First-principles data

InTiZr2 (space group P4/mmm)
functional: PBEsol
DOS within ~0.4 eV of EF: 1.085 states/eV per atom

AuPtCa2N (space group P4/mmm), C-for-N substitution, 1 out of 8
functional: HSE06
DOS within ~0.4 eV of EF: 0.344 states/eV per atom

PdAuIn4 (space group P4/mmm)
functional: HSE06
DOS within ~0.4 eV of EF: 0.321 states/eV per atom

Hf3N (space group R-3c)
functional: optB88-vdW
DOS within ~0.4 eV of EF: 0.667 states/eV per atom

Sn7CdO8 (space group Pmm2)
functional: r²SCAN
DOS within ~0.4 eV of EF: 0.095 states/eV per atom

Nb2B3 (space group C2/c), Ta substituting for Nb (12-fold site), 1 in 20
functional: r²SCAN
DOS within ~0.4 eV of EF: 0.273 states/eV per atom

TiCaSb2 (space group R-3m)
functional: r²SCAN
DOS within ~0.4 eV of EF: 0.411 states/eV per atom

Ag4GeSb3 (space group Pm-3m)
functional: rMS-RPBEl
DOS within ~0.4 eV of EF: 0.482 states/eV per atom

Cu2LaSrAs2 (space group P-3m1), Ta-for-Sr substitution, 1 out of 4
functional: r²SCAN
DOS within ~0.4 eV of EF: 0.472 states/eV per atom

ordered Mg2.5Zn0.5In (space group C2/m), neutral Zn-on-Mg antisite (next to 8 Mg and 4 Zn), supercell of 32 atoms
functional: PBEsol
DOS within ~0.4 eV of EF: 0.378 states/eV per atom

ordered W0.5Mo2.5Ir2Pt (space group Pmm2)
functional: MS-B86bl
DOS within ~0.4 eV of EF: 0.625 states/eV per atom

C11b AlCr2
functional: MS1
DOS within ~0.4 eV of EF: 0.657 states/eV per atom

Zr10NiSnSb4 (space group C2)
functional: HSE06
DOS within ~0.4 eV of EF: 0.604 states/eV per atom

Bi3Pt2Te (space group P-3), Pd-for-Pt substitution (next to 6 Bi), 1 out of 12
functional: r²SCAN
remark: doubtful
DOS within ~0.4 eV of EF: 0.437 states/eV per atom

Y6TaO12 (space group R-3), S substituting for O (next to 4 Y), 8.33% S
functional: PBEsol
DOS within ~0.4 eV of EF: 0.171 states/eV per atom

Ga8Cu4Y (space group C2/m)
functional: LDA
DOS within ~0.4 eV of EF: 0.291 states/eV per atom

In3Zr (space group I4/mmm), neutral Zr vacancy, supercell of 36 atoms
functional: HSE06
DOS within ~0.4 eV of EF: 0.324 states/eV per atom

Mo8Rh4AlNi3 (space group I4/mmm)
functional: HSE06
DOS within ~0.4 eV of EF: 0.627 states/eV per atom

Ta5NbC6 (space group P-3m1)
functional: HSE06
DOS within ~0.4 eV of EF: 0.240 states/eV per atom

Zr3Hf9N5F (space group P1), far configuration
functional: optB88-vdW
DOS within ~0.4 eV of EF: 0.608 states/eV per atom

1T-tantalum disulfide, Ga-for-Ta substitution, 1 out of 9
functional: optB88-vdW
DOS within ~0.4 eV of EF: 0.421 states/eV per atom

tricopper silicide (Cu3Si) (space group C2/m), Bi-for-Si substitution, 1 out of 8
functional: r²SCAN+D3(BJ)
DOS within ~0.4 eV of EF: 0.286 states/eV per atom

IrRh (space group Pmmn)
functional: HSE12s
DOS within ~0.4 eV of EF: 0.813 states/eV per atom

ruthenium diboride (RuB2) (space group Pmmn), Y-for-Ru substitution, 1 out of 8
functional: LDA
DOS within ~0.4 eV of EF: 0.307 states/eV per atom

CuRhV6 (space group Pm-3)
functional: PBEsol
DOS within ~0.4 eV of EF: 1.063 states/eV per atom

Cd2GePbAs4 (space group Fmm2)
functional: v2-sregTM
DOS within ~0.4 eV of EF: 0.229 states/eV per atom

Zr8Cu2GaPd (space group P422)
functional: WC
DOS within ~0.4 eV of EF: 1.256 states/eV per atom

Sr2Cu3NiAs4 (space group P-4m2)
functional: r²SCAN+rVV10
DOS within ~0.4 eV of EF: 0.408 states/eV per atom

Nb4Ta2C3 (space group Cm), W-for-Nb substitution (site 4 of 4), 1 out of 12
functional: r²SCAN+SOC
DOS within ~0.4 eV of EF: 0.321 states/eV per atom

Heusler GaMnCo2
functional: PBEsol
DOS within ~0.4 eV of EF: 0.705 states/eV per atom
spin polarization near the Fermi level: 59.90 %
maximum site-projected spin moment: 2.642 μ_B
experiment: ordered moment 3 μB (L21, for Mn)

Al5Ag (space group P-3m1), Ni-for-Al substitution (site 1 of 3), 1 out of 20
functional: PBEsol
remark: doubtful
DOS within ~0.4 eV of EF: 0.321 states/eV per atom

Mo3B2 (space group P4/mbm), Pt-for-Mo substitution (12-fold site), 1 out of 18
functional: rMS-RPBEl
DOS within ~0.4 eV of EF: 0.473 states/eV per atom